Q: What does r²SCAN give for Hf6InBi (Pm-3) (remark: metallic, and in good metals electrons carry most of the heat)?
A: The bulk modulus divided by modulus of rigidity is 3.35, the longitudinal sound velocity is 3.43 km s⁻¹, the transverse speed of sound is 1.58 km s⁻¹, the Debye velocity is 1.78 km s⁻¹, the ΘD is 190 K and the lower limit of lattice thermal conductivity is 0.47 W/(m K).

Q: What does r²SCAN+rVV10 give for HgCdTe2 (Cm)?
A: The bulk modulus divided by modulus of rigidity is 3.19, the longitudinal sound velocity is 2.99 km s⁻¹, the transverse speed of sound is 1.41 km s⁻¹, the Debye velocity is 1.58 km s⁻¹, the ΘD is 144 K and the lower limit of lattice thermal conductivity is 0.30 W/(m K).

Q: What does r²SCAN give for Mg2Co2Al (Immm) (remark: metallic, and in good metals electrons carry most of the heat)?
A: The bulk modulus divided by modulus of rigidity is 2.50, the longitudinal sound velocity is 5.57 km s⁻¹, the transverse speed of sound is 2.84 km s⁻¹, the Debye velocity is 3.18 km s⁻¹, the ΘD is 381 K and the lower limit of lattice thermal conductivity is 1.0 W/(m K).

Task: estimate the r²SCAN result for Mg₃Si₂As₄ (C2/c, no. 15).
Answer: bulk modulus divided by modulus of rigidity 1.75, longitudinal sound velocity 5.13 km s⁻¹, transverse speed of sound 2.92 km s⁻¹, Debye velocity 3.25 km s⁻¹, ΘD 354 K and lower limit of lattice thermal conductivity 0.82 W/(m K)

Q: What does r²SCAN+rVV10 give for Pd(AsF6)2 (P-1)?
A: The bulk modulus divided by modulus of rigidity is 1.75, the longitudinal sound velocity is 3.34 km s⁻¹, the transverse speed of sound is 1.90 km s⁻¹, the Debye velocity is 2.12 km s⁻¹, the ΘD is 273 K and the lower limit of lattice thermal conductivity is 0.75 W/(m K).

Task: estimate the r²SCAN result for strontium tin nitride (Sr₄SnN₄) (P1̄, no. 2).
Answer: bulk modulus divided by modulus of rigidity 2.20, longitudinal sound velocity 4.88 km s⁻¹, transverse speed of sound 2.60 km s⁻¹, Debye velocity 2.90 km s⁻¹, ΘD 322 K and lower limit of lattice thermal conductivity 0.78 W/(m K)

Q: What does r²SCAN give for intermetallic Ba₃Ni₄In₄ (I4̄3m, no. 217) (remark: metallic, and in good metals electrons carry most of the heat)?
A: The bulk modulus divided by modulus of rigidity is 2.19, the longitudinal sound velocity is 3.61 km s⁻¹, the transverse speed of sound is 1.92 km s⁻¹, the Debye velocity is 2.15 km s⁻¹, the ΘD is 221 K and the lower limit of lattice thermal conductivity is 0.50 W/(m K).

Task: estimate the r²SCAN result for intermetallic Ca₆Zn₂Al (Immm, no. 71) (remark: metallic, and in good metals electrons carry most of the heat).
Answer: bulk modulus divided by modulus of rigidity 1.82, longitudinal sound velocity 4.52 km s⁻¹, transverse speed of sound 2.54 km s⁻¹, Debye velocity 2.83 km s⁻¹, ΘD 268 K and lower limit of lattice thermal conductivity 0.54 W/(m K)